CsMnPO4 in Pna21 by a study of an altermagnet's splitting in HSE06 (with r2SCAN+rVV10's k-mesh correction) (remark: from a coarse k-mesh) => HSE06 mean altermagnetic band splitting 0.015 eV
potassium manganese chloride in Pnma by a study of an altermagnet's splitting in HSE06 (with r2SCAN+U+rVV10's k-mesh correction) => HSE06 mean altermagnetic band splitting 0.005 eV